formula; space group; system; expt.; functional; result
NpBi2; P21/m; -; -; r²SCAN; "mass per unit volume 11.85 g/cm3; decomposition energy ΔEd (compound minus competing phases) -51 meV per atom; E_coh per atom 3.49 eV atom⁻¹; electronic DOS g(EF) 0.51 per eV per atom"
10-nm-thick Ga21In15N36 containing Na–O pairs; -; -; -; VASP (PBE+U); "defect energy level relative to the valence band maximum 0.8398 eV; energy barrier for electron capture 0.206 eV; log10 of the nonradiative SRH lifetime -7.37 s; log10 of the internal quantum efficiency (IQE) at 10 A/cm² 1.15 %"
Co2HfGe; Fm-3m, No. 225; compare: mixture; -; BEEF-vdW against the same mixture; BEEF-vdW decomposition energy ΔEd (compound minus competing-phase mixture) 39 meV per atom
PrScPt; I4/mmm, No. 139; -; -; r²SCAN; "mass per unit volume 8.64 g/cm3; decomposition energy ΔEd (compound minus competing phases) 19 meV per atom; electronic DOS g(EF) 1.21 per eV per atom"
LiGaI2; P2_1/m, No. 11; -; -; r²SCAN+rVV10; magnetic moment 0.0 μB per atom
1T-Lu2CCl2; P-3m1, No. 164; -; -; HSE; calculated Eg (direct) 1.82 eV
Mg2MnNi2; I4/mmm; -; -; GGA-PBEsol; formation energy from the elements 0.0 eV atom⁻¹
lead tellurite; P4_1, No. 76; -; PbTeO3 (cubic): density 7.39 g/cm³ (directly measured density); r²SCAN; "mass per unit volume 7.36 g/cm3; decomposition energy ΔEd (compound minus competing phases) -10 meV per atom; E_coh per atom 3.94 eV atom⁻¹"
GaN containing strontium as an impurity; -; -; -; HSE06 configuration-coordinate curves (equal parabolas), with PBE+U band edges corrected to HSE06; activation energy for hole capture 0.218 eV
calcium magnesium silicide; I4/mmm, No. 139; (110) slab; -; r²SCAN; electron work function 3.0 eV
Ca2PBr; R-3m, No. 166; -; -; r²SCAN; "mass per unit volume 2.93 g/cm3; decomposition energy ΔEd (compound minus competing phases) -53 meV per atom"
−2%-strained Ga3InAsSb3; -; -; -; VASP (mBJ); "base-10 logarithm of the direct electron Auger coefficient -27.80 cm⁶/s; log₁₀ Cp (direct Auger) -26.72 cm⁶/s; lowest indirect valley (X or L) energy above the direct valley -0.100 eV"